individual Zr adatom at the Ru(0001) B-step with triangular microfacets; r²SCAN+rVV10 (remark: the slab's magnetism may be an artefact); energy change for attachment to the step from the lower terrace, relative to the terrace site -0.675 eV